- Te4Se5 (P1): PBE+D4 energy of formation 0.00 eV per atom
- LaYO3 (lanthanum yttrium oxide) (#10): DFT-PBEsol energy of formation -3.56 eV per atom